ordered GaTe₀.₅Se₀.₅ (R3m), ultrathin sheet, 1L nanosheet by PBE (remark: doubtful: it includes the strain energy of another functional's geometry) => formation energy -0.45 eV/atom
PtPdS₂, thin (100)-oriented layer, film thickness ca. 9 Å, Miller indices {101} referred to the underlying tetragonal lattice by LDA => ionization energy 5.73 eV
AlGa₂PAs₂ (I4̄m2), substitutional Si impurity at the Al site (Si_Al), 1 out of 5 by PBE+D3(BJ) (remark: doubtful: it includes the strain energy of another functional's geometry) => substitution energy 1.72 eV
(010) InAl₂AsBi₂ surface (Cm), slab thickness = 6.7 Å by PBE => calculated band gap 0.00 eV
(112̄0) AlCuAg₂ surface (P3m1), slab thickness = 7.1 Å by PBEsol (remark: doubtful) => density of states within about 0.2 eV of the Fermi level 0.267 states/eV per atom
B₄N₃As (P3m1), substitutional C impurity at the N site (C_N) (site 2 of 3), dopant: C, 16.7% by PBEsol => density of states within about 0.4 eV of the Fermi level 0.095 states/eV per atom
WMoS3Se (Pm), sheet, 1 layer by PET-OMat-S+D3(BJ) (machine-learned potential) => cleavage energy 0.51 J/m2
(010) Ti₂N₂O surface (Cmc2₁), slab thickness = 6.0 Å by LDA (remark: doubtful: it includes the strain energy of another functional's geometry) => surface energy 1.57 J/m2